crystal  symmetry  method  result
rhombohedral Hg3Ca2Ge  R-3m, rhombohedral  PBEsol  density of electronic states g(E) within roughly 0.2 eV on either side of the Fermi level 0.445 states/eV per atom
hcp Pd  -  r²SCAN  density of electronic states g(E) within roughly 0.2 eV on either side of the Fermi level 2.190 states/eV per atom; average band velocity magnitude at E_F 2.618 10⁵ m/s